DFT results

* Ni2Pd3Cu in P4/mmm: r2SCAN computed E_gap 0.00 eV
* Cs2BaTe2O8 in Cm, no. 8: HSE06 computed E_gap 4.82 eV
* silver niobium fluoride AgNbF6 in Fm-3m, no. 225: HSE06 computed E_gap 4.54 eV
* Ba5Sb4 in Cmce: G0W0 with spin-orbit coupling computed E_gap 0.92 eV